Calculated properties

## potassium tetrafluorogallate in Cmcm, no. 63
DFT-r2SCAN results
mean Bader effective charge Q_B of K: 0.91 e
mean Bader effective charge Q_B of Ga: 2.22 e
mean Bader effective charge Q_B of F: -0.78 e

## Mg2Pt5Sn in Pbam, no. 55
DFT-r2SCAN results
mean Bader effective charge Q_B of Mg: 1.65 e
mean Bader effective charge Q_B of Pt: -0.83 e
mean Bader effective charge Q_B of Sn: 0.86 e

## Mg4Pt in Pbam
DFT-r2SCAN results
mean Bader effective charge Q_B of Mg: 1.21 e
mean Bader effective charge Q_B of Pt: -4.84 e

## BaCaCuF6 in Imma
r2SCAN+U results
mean Bader effective charge Q_B of Ba: 1.75 e
mean Bader effective charge Q_B of Ca: 1.70 e
mean Bader effective charge Q_B of Cu: 1.43 e
mean Bader effective charge Q_B of F: -0.81 e

## Pt2CuAu6 in C2/m, no. 12
DFT-r2SCAN results
mean Bader effective charge Q_B of Pt: -0.08 e
mean Bader effective charge Q_B of Cu: 0.45 e
mean Bader effective charge Q_B of Au: -0.05 e

## Ruddlesden–Popper Sr3V2O7
r2SCAN+U results
mean Bader effective charge Q_B of Sr: 1.60 e
mean Bader effective charge Q_B of V: 2.20 e
mean Bader effective charge Q_B of O: -1.32 e

## Ti8IrAl2 in Immm
DFT-r2SCAN results
mean Bader effective charge Q_B of Ti: 0.76 e
mean Bader effective charge Q_B of Ir: -3.07 e
mean Bader effective charge Q_B of Al: -1.50 e

## AgNpBr6 in C2/m
r2SCAN+rVV10 results
mean Bader effective charge Q_B of Ag: 0.65 e
mean Bader effective charge Q_B of Np: 2.12 e
mean Bader effective charge Q_B of Br: -0.46 e

## ScPdSn2 in I4/mmm, no. 139
DFT-r2SCAN results
mean Bader effective charge Q_B of Sc: 1.52 e
mean Bader effective charge Q_B of Pd: -0.90 e
mean Bader effective charge Q_B of Sn: -0.31 e

## Cs2Hg2CrBr4 in I4/mmm
r2SCAN+rVV10 results
mean Bader effective charge Q_B of Cs: 0.84 e
mean Bader effective charge Q_B of Hg: -0.04 e
mean Bader effective charge Q_B of Cr: 1.21 e
mean Bader effective charge Q_B of Br: -0.70 e

## NiPTe in Pbcn, no. 60
r2SCAN+rVV10 results
mean Bader effective charge Q_B of Ni: 0.13 e
mean Bader effective charge Q_B of P: -0.14 e
mean Bader effective charge Q_B of Te: 0.01 e

## Rb2TlPuSe4 in P2/m, no. 10
r2SCAN+rVV10 results
mean Bader effective charge Q_B of Rb: 0.79 e
mean Bader effective charge Q_B of Tl: 0.74 e
mean Bader effective charge Q_B of Pu: 1.81 e
mean Bader effective charge Q_B of Se: -1.03 e

## spiroffite-type Co2Te3O8
r2SCAN+U results
mean Bader effective charge Q_B of Co: 1.45 e
mean Bader effective charge Q_B of Te: 2.36 e
mean Bader effective charge Q_B of O: -1.25 e

## ZrAu8 in I4/mmm, no. 139
DFT-r2SCAN results
mean Bader effective charge Q_B of Zr: 1.94 e
mean Bader effective charge Q_B of Au: -0.24 e

## C8H4ClNO2Te in P2_1/c, no. 14
r2SCAN+rVV10 results
mean Bader effective charge Q_B of C: 0.15 e
mean Bader effective charge Q_B of H: 0.12 e
mean Bader effective charge Q_B of O: -0.91 e
mean Bader effective charge Q_B of N: -0.40 e
mean Bader effective charge Q_B of Te: 1.18 e
mean Bader effective charge Q_B of Cl: -0.61 e

## AlBC in P-6m2
DFT-r2SCAN results
mean Bader effective charge Q_B of Al: 0.87 e
mean Bader effective charge Q_B of B: 1.93 e
mean Bader effective charge Q_B of C: -2.80 e

## HfZr2Ga9 in P4/mmm, no. 123
DFT-r2SCAN results
mean Bader effective charge Q_B of Hf: 1.33 e
mean Bader effective charge Q_B of Zr: 1.31 e
mean Bader effective charge Q_B of Ga: -0.44 e

## hexagonal Y2Fe17
DFT-r2SCAN results
mean Bader effective charge Q_B of Y: 1.66 e
mean Bader effective charge Q_B of Fe: -0.20 e

## Zr2Ni2Zn3 in C2/m
DFT-r2SCAN results
mean Bader effective charge Q_B of Zr: 1.47 e
mean Bader effective charge Q_B of Ni: -1.04 e
mean Bader effective charge Q_B of Zn: -0.28 e

## LiBi3S5 in C2/m
DFT-r2SCAN results
mean Bader effective charge Q_B of Li: 0.91 e
mean Bader effective charge Q_B of Bi: 1.36 e
mean Bader effective charge Q_B of S: -1.00 e

## Ag6InGa8 in R-3, no. 148
DFT-r2SCAN results
mean Bader effective charge Q_B of Ag: -0.15 e
mean Bader effective charge Q_B of In: 0.44 e
mean Bader effective charge Q_B of Ga: 0.06 e

## Ca4RhO6 in R-3c, no. 167
DFT-r2SCAN results
mean Bader effective charge Q_B of Ca: 1.56 e
mean Bader effective charge Q_B of Rh: 1.47 e
mean Bader effective charge Q_B of O: -1.28 e

## Y3Ni3Zn in Cmcm
DFT-r2SCAN results
mean Bader effective charge Q_B of Y: 1.48 e
mean Bader effective charge Q_B of Ni: -1.30 e
mean Bader effective charge Q_B of Zn: -0.53 e

## Zr2AgAl in Pmmm, no. 47
DFT-r2SCAN results
mean Bader effective charge Q_B of Zr: 0.96 e
mean Bader effective charge Q_B of Ag: -1.37 e
mean Bader effective charge Q_B of Al: -0.55 e